First-principles data

[r2SCAN with independent particles and HSE06's gap, at 420 nm] Y2W3O12 (P-1, triclinic), gap: HSE06, wavelength: 420, thickness: 500: index of refraction at λ = 420 nm (if hν is below the direct bandgap) = 1.91, Δn at 420 nm (for hν < direct Eg) = 0.063